DFT results

Formula & Symmetry & Theory & Remark & Excess enthalpy over a mechanical mixture of P4/mmm LaRh2NiB and P4/mmm LaRh2PdB [meV atom⁻¹] \\
\hline
La2Rh4NiPdB2 & I4/mmm & LAK & doubtful: it includes the strain energy of another functional's geometry & -0.146 \\